Simulation summary

With PBE, we obtain for LiVF3 (space group R3c) an atomic volume of 11.3 Å3/atom.
Calculations on Na5Co2F12 (space group P1) with r2SCAN+U (remark: the magnetic order is undecided) yield a magnetization M of 0.16 μB/atom.
With r²SCAN, we obtain for CaMn2Sn2 (space group I4/mmm) a ΔE_f of -0.34 eV/atom.
With r²SCAN, we obtain for ZrTi2N4 (space group Pnma) a ΔE_f of -1.59 eV/atom.